Calculated properties

rev-vdW-DF2 predicts that W₂NCl₈ (space group P-1, no. 2) has a lattice constant a of 6.223 Å, a lattice constant b of 6.286 Å, a lattice constant c of 6.967 Å, a density of 4.136 g/cm³, a mean distance to the nearest neighbour of 2.191 Å and a shortest distance from Cl to its first shell of neighbours of 2.272 Å.
GGA-PBE predicts that NdFeSi (space group P4/nmm, no. 129) (-4.5% biaxial strain in the (001) plane) (remark: doubtful) has a lattice constant a of 3.885 Å, a lattice constant c of 7.271 Å, a density of 6.906 g/cm³, a mean distance to the nearest neighbour of 2.515 Å, a shortest distance from Nd to its first shell of neighbours of 2.953 Å and a longest distance from Nd to its first shell of neighbours of 3.529 Å. When unstrained NdFeSi (PbFCl type, P4/nmm) is measured, a = 4.057, c = 6.893 Å.
PET-MAD-S 1.6 (machine-learned potential) gives SrCuSb (space group P6₃/mmc, no. 194) (-2% uniaxial strain along [0001]) an energy relative to the unstrained cell of 2.009 meV/atom and a uniaxial stress, positive in tension of -1.202 GPa.
MS2 gives zinc-blende tantalum monocarbide a density of states within about 0.2 eV of the Fermi level of 0.346 states/eV per atom and a mean Fermi velocity of 7.154 10⁵ m/s.